formula  symmetry  case  method  excitation energy of the lowest bright exciton (using the HSE06 band gap) [eV]
orthorhombic Te2SO7  Pmn21  gap: HSE06  the Bethe-Salpeter equation (on r2SCAN's bands, from HSE06's gap)  4.32